[GGA-PBEsol] hexagonal Ta2Nb2CN3 (space group P-6m2) (remark: doubtful): N(E) within ~0.2 eV of EF = 0.383 states/eV per atom
[LDA+SOC] orthorhombic HfTa2C3 (space group Immm): N(E) within ~0.2 eV of EF = 0.275 states/eV per atom
[GGA-PBE] orthorhombic Zr2Nb3CN4 (space group Immm), -2% biaxial strain in the (001) plane (remark: doubtful: the k-mesh, or the interpolation on it, may be too coarse): N(E) within ~0.2 eV of EF = 0.400 states/eV per atom
[DFT-LDA] tetragonal Y2CuO4 (space group I4/mmm), at 4 GPa (remark: doubtful): N(E) within ~0.2 eV of EF = 0.097 states/eV per atom